DFT results

Compound & Space group & System & Method & Remark & Result \\
\hline
YbP & Fm$\bar{3}$m & neutral interstitial phosphorus, 32-atom cell & HSE12s & - & density of states within about 0.4 eV of the Fermi level 0.812 states/eV per atom \\
Y$_2$Rh$_3$Au & R$\bar{3}$m & neutral yttrium on the gold site, 24-atom cell, from the pure elements & r2SCAN meta-GGA & - & formation energy 1.18 eV \\
Pd$_8$Te & I4/mmm & (110) surface plane, 11.7 Å film & rVV10 & - & density of states within about 0.2 eV of the Fermi level 1.135 states/eV per atom \\
Zn₄KP₃ & R3̄m & arsenic dopant on a phosphorus site (6-fold site), 1 in 12 & DFT-LDA & - & calculated widest gap near the Fermi level 0.309 eV; calculated gap between filled and empty levels 0.309 eV \\
KAg$_2$SbSe$_4$ & I$\bar{4}$2m & neutral selenium monovacancy, 32-atom cell & r2SCAN meta-GGA & - & mean outward shift of the defect site's first shell of neighbours 0.163 Å; largest shift of a host atom 0.582 Å \\
Ba$_3$AlO$_5$ & I4/mcm & rubidium substituting for barium (10-fold site), 1 in 24 & HSE06 hybrid DFT & - & density of states within about 0.4 eV of the Fermi level 0.607 states/eV per atom \\
W9NiSi6 & C2 & neutral Si vacancy (next to 2 Si and 8 W), 32-atom cell, from the pure elements & optPBE-vdW & doubtful: it includes the strain energy of another functional's geometry & formation energy 0.85 eV \\
MgZn$_5$S$_5$Se & P3m1 & neutral selenium monovacancy, 48-atom cell, from the pure elements & PET-OMat-S (machine-learned potential) & - & formation energy 3.38 eV \\